Calculated properties

According to rev-vdW-DF2, the reaction RuCl2(CO)3* → RuCl(CO)3* + Cl* on Ru(0001) precovered with 3.9 C2H5 per nm² (1.02 nm² cell) (remark: the saddle has no imaginary mode on a rigid slab; the layer rearranges into a higher form than its reference, and a lower one may exist) has a breaking Ru-Cl bond distance at the TS of 3.40 Å, a net atomic Bader charges summed over the adsorbate in the transition state of -1.34 e and a change in forward activation energy on including zero-point energy of -0.01 eV.